Simulation summary

Hg3CdS3Te [R3m] | PET-OMat-S (machine-learned potential) | K0 44 GPa
Ni3CoPd2Ir2Si4 [Amm2] | HSE06 (remark: doubtful: it includes the strain energy of another functional's geometry) | E_form -0.60 eV/atom
InAlLa2O6 [R-3] | QSGW | calculated band gap 7.10 eV
NiCo2MoSi5 [Cm] | GFN1-xTB (tight binding) | volume per atom 14.9 Å³ per atom